| Formula | Space group | System | Functional | Result |
|---|---|---|---|---|
| ZnMgSeS | P3m1, No. 156 | - | QSGW with the vertex | vertex-corrected QSGW band gap 3.76 eV; lowest direct QP bandgap (QSGW incl. vertex correction) 3.76 eV |
| CoNiAl2 | P4/mmm | - | r2SCAN meta-GGA | enthalpy of formation -0.6 eV/atom |
| Ni$_{4}$Fe$_{3}$(103) surface | I4/mmm, No. 139 | - | r2SCAN meta-GGA | electron work function 4.5 eV |
| PtLa$_{4}$Se$_{3}$ | Cmmm, No. 65 | neutral missing platinum atom | r²SCAN+rVV10 | change in net spin moment caused by a single vacancy 0.00 μB |